Within r²SCAN, with a core hole, hexagonal Li3P (P63/mmc) (element: Li) is found to have a mean EB(Li 1s) with the core hole included of 54.47 eV and a maximum Li 1s BE difference between sites of 0.31 eV.